Computed values

vanadium gold silicide (V6AuSi) (No. 200) by r²SCAN+rVV10 (remark: the magnetic order is undecided) => max. atomic moment 0.38 μB, saturation magnetisation μ_0M_s 0.34 T, absolute DOS spin polarization at EF 2 %, energy of the lowest non-ferromagnetic order relative to the ferromagnetic state 3 meV per magnetic atom
yttrium iron nickel boride (Y2Fe5Ni3B2) (No. 183) by r2SCAN meta-GGA => max. atomic moment 2.93 μB, saturation magnetisation μ_0M_s 0.00 T, absolute DOS spin polarization at EF 0.00 %, energy of the lowest non-ferromagnetic order relative to the ferromagnetic state -12 meV per magnetic atom
manganese iron silicide (Mn3Fe2Si3) (No. 193) by r2SCAN meta-GGA => max. atomic moment 3.21 μB, saturation magnetisation μ_0M_s 1.55 T, absolute DOS spin polarization at EF 22 %, energy of the lowest non-ferromagnetic order relative to the ferromagnetic state 18 meV per magnetic atom
FeGa2S4 (P-3m1) by r²SCAN+rVV10 => max. atomic moment 3.43 μB, saturation magnetisation μ_0M_s 0.00 T, energy of the lowest non-ferromagnetic order relative to the ferromagnetic state -10 meV per magnetic atom
lanthanum copper niobium oxide (La8Cu7NbO24) (No. 221) by r²SCAN+U => max. atomic moment 0.85 μB, saturation magnetisation μ_0M_s 0.03 T, absolute DOS spin polarization at EF 3 %
Gd-Cu-Al compound GdCu3Al2 (No. 65) by r2SCAN meta-GGA => max. atomic moment 7.11 μB, saturation magnetisation μ_0M_s 0.00 T, absolute DOS spin polarization at EF 0.00 %, energy of the lowest non-ferromagnetic order relative to the ferromagnetic state -14 meV per magnetic atom
strontium copper oxide (Sr2CuO3) (No. 71) by r²SCAN+U => max. atomic moment 0.53 μB, saturation magnetisation μ_0M_s 0.00 T, energy of the lowest non-ferromagnetic order relative to the ferromagnetic state -175 meV per magnetic atom; vs expt.: ordered moment = 0.06 μB (for Cu)
MnNi4 (I4/m) by r2SCAN meta-GGA => max. atomic moment 3.56 μB, saturation magnetisation μ_0M_s 1.36 T, absolute DOS spin polarization at EF 58 %, energy of the lowest non-ferromagnetic order relative to the ferromagnetic state 57 meV per magnetic atom; vs expt.: Ni0.8Mn0.2 (alloy): ordered moment = 0.98 μB (for Mn, 96 K, in 20 kOe field, neutron diffuse scattering), saturation moment per atom = 0.43 μB (96 K, at elevated temperature, not extrapolated to 0 K, magnetization)